{"formula": "clean TiN(100)", "case": "reaction Ru(chd)(CO)3 → Ru(chd)(CO)2* + CO* (Ru(chd)(CO)3 = tricarbonyl(1,3-cyclohexadiene)ruthenium) at a full inhibitor layer of 3-hexyne (bound by hexyne → C6H9* + ½ H2; 2.8 per nm²), 1.78 nm² cell", "xc": "optB88-vdW//r²SCAN+rVV10", "remark": "not checked against measurements; from a constrained structure, not a true saddle", "ΔE‡ relative to the separated reactants [eV]": 0.56, "activation energy from the adsorbed state [eV]": 1.24, "transition-state energy difference between the inhibited and uninhibited surfaces (inhibited − uninhibited, each at its best site) [eV]": 1.31}